amorphous HfO2 with 6.7 OH per nm², reaction [C6H6N]* + InMe3 → Me* + [C6H6N]InMe2 (InMe3 = trimethylindium) at a full inhibitor layer of aniline (bound by aniline + OH* → C6H6N* + H2O; 4.2 per nm²), less one molecule per cell,, 1.19 nm² cell, gas at 10 Pa by transition-state theory on rev-vdW-DF2//r²SCAN+rVV10 (remark: not checked against measurements; from a constrained structure, not a true saddle; one patch of a glass that a learned potential made; the products lie above the transition state; with estimated vibrations) → lg(r_net / s⁻¹) per site, competing pathways excluded, T = 150 °C -8.5, lg(r_net / s⁻¹) per site, competing pathways excluded, T = 250 °C -7.4, lg(r_net / s⁻¹) per site, competing pathways excluded, T = 350 °C -6.6
bare Cu(111), reaction C4H3S* + H2O → thiophene + OH* at a full inhibitor layer of thiophene (bound by thiophene → C4H3S* + ½ H2; 4.7 per nm²), 1.48 nm² cell, gas at 10 Pa by transition-state theory on r²SCAN+rVV10 (remark: this method missed its lab check on layers' densities and losses; a higher saddle may lie on the way; includes a rearrangement of the surface; other bonds change too; the loss may only thin the layer; the reference surface relaxed to a lower form; the surface rearranged as it relaxed) → lg(r_net / s⁻¹) per site, competing pathways excluded, T = 150 °C -5.7, lg(r_net / s⁻¹) per site, competing pathways excluded, T = 250 °C -4.5, lg(r_net / s⁻¹) per site, competing pathways excluded, T = 350 °C -3.6, lg(r_net / s⁻¹) per site, competing pathways excluded, T = 450 °C -3.0
amorphous SiO2 surface bearing 4.1 OH groups per nm², reaction [C2F3O2]* + HfCp(NMe2)3 → NMe2* + [C2F3O2]Hf(C5H5)(NMe2)2 (HfCp(NMe2)3 = (cyclopentadienyl)tris(dimethylamido)hafnium) at a full inhibitor layer of CF3COOH (bound by CF3COOH + OH* → C2O2F3* + H2O; 3.4 per nm²), less one molecule per cell,, 1.45 nm² cell, gas at 10 Pa by transition-state theory on r²SCAN+rVV10 (remark: not checked against measurements; one patch of a glass that a learned potential made; the slab has a lower form; with estimated vibrations) → lg(r_net / s⁻¹) per site, competing pathways excluded, T = 150 °C -13.2, lg(r_net / s⁻¹) per site, competing pathways excluded, T = 250 °C -11.4, lg(r_net / s⁻¹) per site, competing pathways excluded, T = 350 °C -10.1
Si(100)-(2×1), with one H on each dimer atom, carrying the product of Mo(PhEt)2 → Mo(PhEt)* + PhEt (with further changes of bonds), reaction MoH2(PhEt)* + H2 → MoH3(PhEt·H)*, 1.18 nm² cell, gas at 10 Pa by transition-state theory on optB88-vdW//r²SCAN+rVV10 (remark: not checked against measurements; a lower path may exist; the precursor's own reaction is doubtful; the product can fall back, so it assumes a further step that takes 1 s) → lg(r_net / s⁻¹) per site, competing pathways excluded, T = 150 °C -17.7, lg(r_net / s⁻¹) per site, competing pathways excluded, T = 250 °C -16.3, lg(r_net / s⁻¹) per site, competing pathways excluded, T = 350 °C -15.4, lg(r_net / s⁻¹) per site, competing pathways excluded, T = 450 °C -14.8